First-principles data

Crystal & Symmetry & Case & Functional & Remark & Result \\
\hline
SiS$_{2}$ & - & 2D form, two layers, turned 180°, S over a deeper S & PBEsol+D3(BJ) & - & electron affinity 5.07 eV \\
SnSiC & I-4m2 & - & LAK & doubtful: it includes the strain energy of another functional's geometry & formation energy 0.75 eV per atom \\
tetragonal Pd-Ag-Hg compound Pd$_{2}$AgHg & P4/mmm & - & SOGGA11 & - & volume 17.4 Å³ per atom \\
tetragonal ordered K$_{0.5}$Na$_{0.5}$NbO$_{3}$ & P4/mmm & 1 + 1 superlattice & HSE06 & - & calculated band gap 2.92 eV \\